amorphous Si4O5N2 with one added Rh atom, mean over cells' lowest sites / DD-PBE0 on r2SCAN geometries (remark: not checked against measurements; a learned potential made the glass; an electronic state is unsure; this method may prefer other sites) / transition level above valence band (+3/+2): 0.51 eV / transition level above valence band (+2/+1): 1.45 eV
amorphous In-Zn oxide (In:Zn = 1:5), O atom (bonded to 1 In and 3 Zn; 3.06 Å from the defect) at an O vacancy (charge 0; the missing O was bonded to 1 In and 3 Zn; nearest metals Zn at 1.7 Å, Zn at 1.9 Å, Zn at 2.0 Å, In at 2.6 Å and Zn at 3.1 Å) / LAK on r2SCAN geometries (remark: such values missed their lab check; a learned potential made the glass; it may ionize in a larger cell) / quadrupole coupling C_Q of ¹⁷O: 1.73 MHz
[Co(C7H4O3)(H2O)4] in water, octahedral, quartet, ligand bound by 1 carboxyl O and 1 phenolic O; ligand, in any protonation state: salicylate / B3LYP-D4/C-PCM with 12 explicit outer waters / mean bond length from Co to the ligand's phenolic O: 2.039 Å / mean bond length from Co to the ligand's carboxyl O: 2.061 Å / mean bond length from Co to water: 2.165 Å / number of hydrogen bonds donated to the outer waters: 8 / number of hydrogen bonds accepted from the outer waters: 6
cleavage of Si2H6* to 2 SiH3* on Si-terminated TaSi2(10-12) at 7.9 CH3O nm⁻² precoverage, 1.53 nm² cell / harmonic transition-state theory on RPBE//rev-vdW-DF2 (remark: the surface itself rearranges; the layer rearranges into a lower form than its reference; an adsorbed state may be short-lived; it may split as it lands; the layer has a lower arrangement that the search missed; counts from the reactant's rearranged layer; the top may be too high, as its layer is in a higher form than the reactant's; the search may have missed a lower arrangement of the layer; may include a further rebuilding of the surface; the reactant is unbound in this method, so this means little) / log10 of the forward rate constant in s⁻¹ (200 °C): -23.3 / log10 of the forward rate constant in s⁻¹ (300 °C): -17.6 / log10 of the forward rate constant in s⁻¹ (400 °C): -13.6
dissociation step *SiH2N(CH3)2 → *N(CH3)2 + *SiH2 on the (0001) facet of Ti5Si3 terminated by both Si and Ti / r2SCAN+rVV10//rev-vdW-DF2 (remark: the same calculation in rev-vdW-DF2 missed its lab check; run without spin, with rev-vdW-DF2's change with spin added; the program warned about an electronic state) / activation barrier from the adsorbed reactant: 1.36 eV
free-standing rutile (P42/mnm) TiO2(001) slab with 10 cation layers, 2×2 cell, with 2 × (3 O replaced by 2 N) on each face per 84 Å² cell / one-shot HSE06 on r2SCAN+rVV10 orbitals and geometries (remark: not checked against measurements; one-shot gaps come out too wide in this compound; the k-mesh can miss a band edge) / electron affinity (face with the higher vacuum level): 3.19 eV / electron affinity (face with the lower vacuum level): 2.77 eV / calculated band gap (counting any surface states): 3.19 eV
short-circuited W(110)/Hf0.5Zr0.5O2(001)/W(110) capacitor with a polar Pca2_1 film, 8 cation planes thick, ordered alloy, bcc W strained to fit the film, abrupt single-domain model, polarization counted from cubic fluorite, with 1/6 O removed for each outermost cation at its top interface, polarized toward the top interface / PBEsol on r2SCAN+rVV10 geometries (remark: not checked against measurements) / out-of-plane electric field in the film (negative if it opposes the polarization): 1.7 MV/cm
Co on Co(0001) by thermal ALD, Co(Me-amd)2/CH3CH2OH, doses: 10 Pa for 2 s then 100 Pa for 10 s, with 5 s purges, Me-amd: N,N'-dimethylacetamidinate / a mean-field microkinetic model on optB88-vdW//rev-vdW-DF2 (worse than guessing on published processes) (remark: this model missed its lab check; the model has no sink for the precursor's carbon, so any that stays limits growth; saturation is unsure, as dense layers rebuild the surface; no growth of Co, with solid C favoured; that may be false, as this functional puts deposition too far uphill) / net Co growth per cycle (100 °C): 0.00 atoms/nm² / net Co growth per cycle (200 °C): 0.00 atoms/nm² / net Co growth per cycle (300 °C): 0.00 atoms/nm² / net Co growth per cycle (400 °C): 0.00 atoms/nm²